a free-standing ZrO2 slab (parent phase: monoclinic P21/c, orientation: (-111), cation layers: 6) (bare, La_Zr (1) and F_O (1) per 44 Å² cell, both in the first subsurface cation layer) was studied in r2SCAN+rVV10 (remark: not checked against measurements), where its La solution energy with hexagonal La2O3 and HF as sources and monoclinic ZrO2 and H2O as sinks equals -0.089 eV per La and its ΔE_vac(doped) − ΔE_vac(undoped) with ΔE_vac taken as dopant-side face minus far face equals 0.49 eV.

a slab model of the orthorhombic Pca21 HfO2 (010) surface (free-standing, 6 cation layers) (polar axis c, 2×1 cell, bare, doped with 1 La for Hf and 1 interstitial H per 53 Å² cell, dopants in the second cation layer at the face with the higher vacuum level before doping) was studied in r2SCAN on r2SCAN+rVV10 geometries (remark: not checked against measurements), where its dopant solution energy (H2O and hexagonal La2O3 consumed, monoclinic HfO2 formed) equals -0.887 eV per La and its dopant-induced change in the vacuum energy difference across the slab (surface with higher E_vac before doping minus the opposite surface) equals -0.02 eV.